| Formula | Space group | Case | Theory | Remark | Result | observed |
|---|---|---|---|---|---|---|
| orthorhombic ScYN₂ | Pmmn, #59 | at the lattice parameters of ScInN₂ | HSE | - | calculated minimum direct band gap 0.808 eV | - |
| hexagonal SrCo₂Al₉ | P6/mmm, #191 | - | HSE | doubtful: it includes the strain energy of another functional's geometry | E_f -0.39 eV/atom | - |
| cubic Nb₃Te | Pm3̄n, #223 | - | PET-OMAD-S (machine-learned potential) | - | incompressibility 173 GPa | - |
| rhombohedral Ca₃SiO₅ | - | uniaxial strain ∥ [0001]: +1%, transverse dimensions constant | GGA-PBEsol | - | lowest optical phonon frequency at Γ (imaginary shown as negative) 75.00 1/cm; direction-averaged optical dielectric constant 3.271; directionally averaged long-wavelength refractive index 1.809; birefringence (ne − no) 0.004 | unstrained Ca3SiO5 (hatrurite, R3m): refractive index 1.723 (at 589 nm, in the basal plane), size of the birefringence 0.006 (at 589 nm, approximate value, natural mineral) |